gas-phase dissociation GeH3(hmds)⁺ → GeH2(hmds)⁺ + H, hmds: bis(trimethylsilyl)amido | ωB97M-V//ωB97X-D3(BJ) (remark: not checked against measurements) | dissociation energy at 0 K: 1.61 eV
am-Ga2O3, O atom (bonded to 3 Ga; 3.23 Å from the defect) at interstitial H (charge -1; as H on metal; nearest metals Ga at 1.6 Å, Ga at 1.8 Å, Ga at 3.3 Å, Ga at 3.3 Å and Ga at 3.4 Å) | r2SCAN (remark: not checked against measurements; a learned potential made the glass; usually not the lowest form at this charge; without the cell's charged background, about 0.2 eV higher per unit of positive charge; with the core hole its sign may differ) | initial-state O 1s binding-energy shift (relative to its element's mean in the defect-free film): -0.48 eV | initial-state O 1s binding-energy shift (relative to the same atom without the defect): 0.01 eV
gaseous CrO2Cl, name: chlorodioxochromium | binary-encounter-Bethe (BEB) theory on G0W0 levels//ωB97X-D3(BJ) (remark: not checked against measurements) | total electron-impact ionization cross section at 12 eV: 0.0162 Å² | total electron-impact ionization cross section at 15 eV: 0.733 Å² | total electron-impact ionization cross section at 20 eV: 2.75 Å² | total electron-impact ionization cross section at 30 eV: 5.58 Å² | total electron-impact ionization cross section at 50 eV: 8.26 Å² | total electron-impact ionization cross section at 70 eV: 9.10 Å²
Ir(111) slab with a p(2×2) array of O adatoms in threefold fcc positions (¼ monolayer), C atom (in C3CoNO4; bonded to O and Co) of reacted Co(CO)3(NO) (split into C2CoNO3 (on Ir) and CO (on Ir and O)), coverage 0.98 per nm² | RPBE ΔSCF on r²SCAN+rVV10 geometries (remark: its lab check passed, but had no case like this; other products may be lower) | core-level C 1s binding energy (from the Fermi level, calibrated to one measured line): 285.89 eV
α-cristobalite SiO2(101) with 2.4 OSiMe3 and 2.4 OH per nm², C atom (in a molecule with no bond to the surface; bonded to 3 H and S) of intact adsorbed MeSO3H, coverage 0.61 per nm² | PBEsol ΔSCF on r²SCAN+rVV10 geometries (remark: not checked against measurements; one of several forms of this termination) | core-level C 1s binding-energy shift (relative to C bonded to 3 H and S in gaseous MeSO3H): -1.28 eV
amorphous 1:3:2 indium-gallium-zinc oxide, O atom (bonded to 1 In and 2 Ga; 3.63 Å from the defect) at an O vacancy (charge +2; the missing O was bonded to 1 In, 2 Ga and 1 Zn; nearest metals In at 2.0 Å, Ga at 2.3 Å, Zn at 2.4 Å, Ga at 2.4 Å and In at 2.7 Å) | r2SCAN (remark: such values missed their lab check; a learned potential made the glass; includes a lasting rearrangement of the glass) | quadrupole coupling C_Q of ¹⁷O: 4.11 MHz | field-gradient asymmetry η: 0.34
reaction Ru(CH3C(CH2)CC(CH2)CH3)(dmpd)* → Ru(dmpd)* + CH3C(CH2)CC(CH2)CH3* on Ru(10-11), dmpd: 2,4-dimethylpentadienyl | harmonic transition-state theory on optB88-vdW//rev-vdW-DF2 (remark: the same calculation in rev-vdW-DF2 missed its lab check on barriers) | log10 of the backward rate constant in s⁻¹ (300 °C, per site at unit coverages): 1.4
ceria (CeO2) (Fm-3m), Sc on Ce's site, net spin 3 μB at charge +2 and 2 μB at charge +1 | r2SCAN (remark: the same atoms are lower as another defect; the host itself traps this carrier about as well; this method missed its lab check) | transition level above valence band (+2/+1): 0.06 eV | transition level below conduction band (+2/+1): 2.18 eV